Simulation summary

BaBiCuTe3 [Cmcm, #63] by DFT-PBEsol → E_f -0.7 eV/atom
MgLa3O [Pm-3m, #221], under 1 GPa by vdW-DF2 → density of states within about 0.2 eV of the Fermi energy 0.871 states/eV per atom